{"formula": "monoclinic SnGe5Se5Te", "sg": "P2/m, monoclinic", "case": "under an applied pressure of 3 GPa", "xc": "AM05", "volume per atom [A^3/atom]": 22.1}
{"formula": "GeHfO3", "sg": "Pm-3m", "xc": "DFT (PBEsol)", "strong optical absorption onset E_onset at 10 μm⁻¹ [eV]": 2.502, "optical reflectance for 589 nm light [%]": 29.64, "589 nm refractive index": 3.363, "imaginary part of the refractive index at 589 nm": 0.285, "193 nm refractive index": 1.290, "imaginary part of the refractive index at 193 nm": 1.484}